DFT results

1. NbTaP2 (P-6m2): PET-OMAD-S (machine-learned potential) atomic volume 15 Å^3/atom